First-principles data

- Ga-Zn-O in the amorphous phase (Ga:Zn at. ratio 1:5), Zn atom (bonded to 3 O; 2.90 Å from the defect) at interstitial H (charge -1; as a hydroxyl; nearest metals Zn at 2.4 Å, Zn at 2.5 Å, Zn at 2.5 Å, Zn at 2.6 Å and Ga at 2.8 Å): LAK on r2SCAN geometries (remark: such values missed their lab check; a learned potential made the glass; metals trap two of the electrons, and in HSE06 such forms are almost never as stable as charge +1; includes a lasting rearrangement of the glass) electric quadrupole interaction constant C_Q(⁶⁷Zn) 54.8 MHz